Computed values

r²SCAN run on Hf3B3C [Cmcm] finished: ⟨ε_2^inter⟩ (800–2500 nm) = 21
r²SCAN+rVV10 run on BaPtCuBi2 [P2_1/m] finished: ⟨ε_2^inter⟩ (800–2500 nm) = 27
r²SCAN run on Fe5Pt [Cmmm] finished: ⟨ε_2^inter⟩ (800–2500 nm) = 31
r²SCAN run on NiGeAs [Pmn2_1] finished: ⟨ε_2^inter⟩ (800–2500 nm) = 21
r²SCAN run on SrCu2P2 [P4/nmm] finished: ⟨ε_2^inter⟩ (800–2500 nm) = 16
r²SCAN run on Chevrel phase LiMo6Se8 [R-3] finished: ⟨ε_2^inter⟩ (800–2500 nm) = 8.0
r²SCAN run on K3Au5Tl [Imma] finished: ⟨ε_2^inter⟩ (800–2500 nm) = 23
r²SCAN run on Ti4Rh3Ir [P4/mmm] finished: ⟨ε_2^inter⟩ (800–2500 nm) = 24
r²SCAN run on Lu2CoB6 [Pbam] finished: ⟨ε_2^inter⟩ (800–2500 nm) = 22
r²SCAN+rVV10 run on Y3HfSb5 [P6_3/mcm] finished: ⟨ε_2^inter⟩ (800–2500 nm) = 20
r²SCAN run on PtCu4Au [Pmmm] finished: ⟨ε_2^inter⟩ (800–2500 nm) = 39
r²SCAN run on RhIn3 [Cmcm] finished: ⟨ε_2^inter⟩ (800–2500 nm) = 37
r²SCAN run on La6Ru2Ag [C2/m] finished: ⟨ε_2^inter⟩ (800–2500 nm) = 46
r²SCAN run on VZn [Cmme] finished: ⟨ε_2^inter⟩ (800–2500 nm) = 38
r²SCAN run on HfSb2 [P4/nmm] finished: ⟨ε_2^inter⟩ (800–2500 nm) = 16
r²SCAN run on Mg3Rh2Sn2 [R-3m] finished: ⟨ε_2^inter⟩ (800–2500 nm) = 16